DFT results

- tetragonal Ca2RhIn8 [P4/mmm, No. 123], neutral V_In defect (site 2 of 3), 33-atom cell, from the pure elements: DFT-r2SCAN defect formation energy 0.94 eV
- Ba2Sr3In5Sn [P-6m2], neutral In-on-Sr antisite (5-fold site), 33-atom cell, from the pure elements: vdW-DF3-opt1 (remark: doubtful: it includes the strain energy of another functional's geometry) defect formation energy 1.34 eV
- tetragonal Cs3CdCl5 [I4/mcm, No. 140], neutral V_Cs defect (10-fold site), 36-atom cell, from the pure elements: PET-OMat-S (machine-learned potential) defect formation energy 4.01 eV
- Ti4CuAl5 [P3m1], neutral Ti vacancy (site 4 of 4), 40-atom cell, from the pure elements: MACE-MPA-0 (machine-learned potential) defect formation energy 2.27 eV
- YGa3Al2 [P-3m1], neutral Ga vacancy (14-fold site), 36-atom cell, from the pure elements: r²SCAN+D3(BJ)-ATM (remark: doubtful: it includes the strain energy of another functional's geometry) defect formation energy 0.88 eV
- VNCl4 [P-1], neutral N interstitial, 36-atom cell, from the pure elements: MACE-MPA-0+D3(BJ) (machine-learned potential) defect formation energy 0.89 eV
- trigonal Zr4TiNbN6 [P3m1, No. 156], neutral Zr_Nb defect, 48-atom cell, from the pure elements: DFT-r2SCAN defect formation energy -1.75 eV
- tetragonal Mg2TiSn [P4/mmm, No. 123], neutral N_i defect, 32-atom cell, from the pure elements: r²SCAN+SOC (remark: doubtful: it includes the strain energy of another functional's geometry) defect formation energy -2.42 eV